Simulation summary

B2CLuNi2 (I4/mmm), ε_[001] = +0.5%, uniaxial by SCAN+rVV10 => density of states within about 0.2 eV of the Fermi level 0.492 states/eV per atom, energy relative to the unstrained cell 0.228 meV/atom, uniaxial stress, positive in tension 1.434 GPa
NiPtY (Imma) by HSE12s+SOC => density of states within about 0.2 eV of the Fermi level 0.394 states/eV per atom
Mo2NiRu3 (P-6m2) by LDA => density of states within about 0.2 eV of the Fermi level 1.178 states/eV per atom, largest spin moment on one atom 0.000 μB
Ge5IrTi2 (C222) by HISS+SOC => density of states within about 0.2 eV of the Fermi level 0.334 states/eV per atom
Pt2ZnZr (P4/mmm) by HSE06 => density of states within about 0.2 eV of the Fermi level 0.351 states/eV per atom, mean Fermi velocity 6.399 10⁵ m/s, shear modulus (Hill average) 65.17 GPa, Young's modulus (Hill average) 175.1 GPa, elastic constant C11 237.5 GPa, elastic constant C12 162.8 GPa
BaGe2LaZn2 (P-3m1) by WC => density of states within about 0.2 eV of the Fermi level 0.596 states/eV per atom
AlInY4Zn2 (R-3m) by r2SCAN+D3(BJ) => density of states within about 0.2 eV of the Fermi level 0.555 states/eV per atom
NTi2 (P-3m1), in the unit cell of Hf2N by BEEF-vdW (remark: doubtful: a control may not isolate what it is meant to, or may not be quite as described) => density of states within about 0.2 eV of the Fermi level 1.037 states/eV per atom, Drude plasma energy (mean over directions) 2.951 eV, Drude plasma energy (in the basal plane) 2.792 eV, Drude plasma energy (along c) 3.246 eV, resistivity times mean free path, ρλ (mean over directions) 13.63 10⁻¹⁶ Ω m², resistivity times mean free path, ρλ (in the basal plane) 14.86 10⁻¹⁶ Ω m²
CrNb6 (C2/m), [100] axis strained by +1%, remaining dimensions unchanged by r2SCAN => density of states within about 0.2 eV of the Fermi level 1.227 states/eV per atom, energy relative to the unstrained cell 1.299 meV/atom, uniaxial stress, positive in tension 2.271 GPa
CNb (P-6m2) by GW (G₀W₀@PBEsol) => density of states within about 0.2 eV of the Fermi level 0.844 states/eV per atom, mean Fermi velocity 3.478 10⁵ m/s
SnGe4C (I-4m2), +0.75% biaxial strain in the (001) plane by PBEsol+SOC (remark: doubtful: the average over energy may be far from the value at the Fermi level itself, and can even change the other way) => density of states within about 0.2 eV of the Fermi level 0.208 states/eV per atom
MoTi3 (Amm2) by PBEsol => density of states within about 0.2 eV of the Fermi level 1.371 states/eV per atom, mean Fermi velocity 2.522 10⁵ m/s, shear modulus (Hill average) 40.42 GPa, Young's modulus (Hill average) 110.6 GPa, Drude plasma energy (mean over directions) 4.458 eV, resistivity times mean free path, ρλ (mean over directions) 7.713 10⁻¹⁶ Ω m²
Hg4LaCd (P4/mmm), on the lattice of Mg4LaCd by SCAN => density of states within about 0.2 eV of the Fermi level 0.449 states/eV per atom
C2SbSc4Sn (P-6m2) by PBEsol => density of states within about 0.2 eV of the Fermi level 0.365 states/eV per atom, shear modulus (Hill average) 68.39 GPa, Young's modulus (Hill average) 168.0 GPa, elastic constant C11 205.3 GPa, elastic constant C12 62.18 GPa, elastic constant C13 48.57 GPa
Mo2GeN (P63/mmc) by r2SCAN+rVV10 => density of states within about 0.2 eV of the Fermi level 1.059 states/eV per atom
GeHgIn2Sr (I4mm), -0.8% (110) biaxial strain by r2SCAN (remark: doubtful) => density of states within about 0.2 eV of the Fermi level 0.285 states/eV per atom